First-principles data

We ran DFT-HSE06 on rhombohedral Gd₃InO₆ (R3̄) and found that its calculated least direct gap is 5.20 eV.
We ran DFT-HSE06 on monoclinic In₅P₃S₃ (Cm) and found that its calculated least direct gap is 1.76 eV.